Q: What does r2SCAN+rVV10 give for Rh3Ni2CuAl6 in C2/m?
A: The density of states N(E) averaged over approximately EF ± 0.4 eV is 0.428 states/eV per atom.

Task: estimate the DFT-LDA result for a neutral Ba vacancy (16-fold site) in Ba4SrGaAl5 in P-6m2 (44-atom cell).
Answer: density of states N(E) averaged over approximately EF ± 0.4 eV 0.685 states/eV per atom

Q: What does DFT (r2SCAN) give for the neutral H interstitial in monoclinic PdCuTe4 in #10 (periodic cell with 24 atoms)?
A: The density of states N(E) averaged over approximately EF ± 0.4 eV is 0.490 states/eV per atom.

Q: What does DFT (PBEsol) give for Mn at the Rh position in tetragonal TiRhPtZn in #119 (20% Mn doping)?
A: The density of states N(E) averaged over approximately EF ± 0.4 eV is 0.461 states/eV per atom, the spin polarisation near the Fermi level is -19.28 %, the total magnetization of the cell is 1.943 μ_B and the largest on-site spin moment is 2.428 μ_B.

Task: estimate the DFT-LDA result for cubic dizirconium carbide in #227.
Answer: density of states N(E) averaged over approximately EF ± 0.4 eV 0.469 states/eV per atom

Q: What does r2SCAN-L give for cubic Ni7RhAl8 in #227 (widely separated impurity pair)?
A: The density of states N(E) averaged over approximately EF ± 0.4 eV is 0.450 states/eV per atom.

Task: estimate the DFT (r2SCAN) result for Ir at the Pt position (next to 5 Al and 7 Pt) in orthorhombic Pt5Al3 in #55 (1 in every 20 substituted).
Answer: density of states N(E) averaged over approximately EF ± 0.4 eV 0.249 states/eV per atom

Q: What does OFR2 give for YZrP2 in R-3m?
A: The density of states N(E) averaged over approximately EF ± 0.4 eV is 0.371 states/eV per atom.

Q: What does DFT (r2SCAN) give for monoclinic SrPt2As2(010) surface in #14 (slab thickness = 8.9 Å) (remark: doubtful: the cells may differ in a second way, such as a distortion that only some of them made, so their differences needn't come from the stated change)?
A: The density of states N(E) averaged over approximately EF ± 0.4 eV is 0.428 states/eV per atom.

Task: estimate the r2SCAN+SOC result for Mg substituting for Mo in MoB in C2/c (1 in 14).
Answer: density of states N(E) averaged over approximately EF ± 0.4 eV 0.394 states/eV per atom

Task: estimate the DFT (r2SCAN) result for Hf3TiRh4Si4 in Pm.
Answer: density of states N(E) averaged over approximately EF ± 0.4 eV 0.610 states/eV per atom, modulus of rigidity (Hill average) 105.5 GPa, E_VRH 269.6 GPa, energy relative to the composition-weighted average of TiRhSi and HfRhSi in their Pnma forms 3.652 meV atom⁻¹, Voigt-Reuss-Hill Poisson ratio ν_VRH 0.278 and polycrystalline longitudinal sound velocity 5.854 km/s

Q: What does BEEF-vdW give for Pt at the Ni position (6-fold site) in monoclinic Sr2CaNi7B2 in #12 (1 in every 21 substituted)?
A: The density of states N(E) averaged over approximately EF ± 0.4 eV is 0.373 states/eV per atom.